First-principles data

Ca3AsN [Im-3]; r2SCAN; theoretical direct band gap: 1.20 eV
tetragonal Co2CuPt [No. 129]; r2SCAN (remark: the magnetic order is undecided); maximum atomic magnetic moment μ_max: 2.13 Bohr magnetons; spontaneous magnetization: 1.01 T; Fermi-level spin polarization magnitude: 55 %; energy by which FM order is favored over the best competing order: 2 meV per magnetic atom
Sc4Pd3 [I4/mmm], interstitial H; r2SCAN; single-atom hydrogen binding energy in the host: 1.10 eV; relaxation volume Ω_rel of an interstitial hydrogen atom: 1.3 Å^3; ΔM_tot of the cell on adding one H atom: 0.94 Bohr magnetons
monoclinic Br2N2TiZr [No. 13]; r2SCAN+rVV10; volume per atom: 19.9 Å³/atom
CsLa5H5S4 [R3m]; r2SCAN; enthalpy of formation: -1.54 eV per atom
orthorhombic NiPtSn2 [No. 58]; r2SCAN; theoretical bandgap: 0.00 eV
HfO2: monoclinic HfO2 with 3 O added, in charge state −2, structure e5166b; r2SCAN; energy relative to the starting structure: -0.13 eV
CsKMg2F6 [P4/mmm]; r2SCAN; density ρ: 4.08 g/cm3; ΔE vs. competing phases: 32 meV per atom; E_coh per atom: 4.53 eV per atom
tetragonal As2ErNi2 [No. 139]; LDA; enthalpy of formation: -0.82 eV per atom
hexagonal Hf2O3Ti [No. 189]; r2SCAN; enthalpy of formation: -2.75 eV per atom
tetragonal As6Mo4Rb3W2 [No. 139], (001) surface, another cut; r2SCAN; surface energy γ: 0.84 J m⁻²
tetragonal P2Pd2Y [No. 139], (112) surface; r2SCAN+rVV10; surface energy γ: 1.24 J m⁻²